Calculated properties

r2SCAN predicts that an O atom (bonded to 2 In and 2 Zn; 2.77 Å from the defect) at an O vacancy holding two H (charge 0; as two H on metals; the missing O was bonded to 2 In, 1 Ga and 1 Zn; nearest metals Zn at 2.0 Å, Ga at 2.4 Å, In at 2.5 Å, In at 2.5 Å and Ga at 3.3 Å) in amorphous InGaZnO4 of low density (4.75 g/cm³) (remark: such values missed their lab check; a learned potential made the glass) has a quadrupole coupling C_Q of ¹⁷O of -3.19 MHz and a field-gradient asymmetry η of 0.52.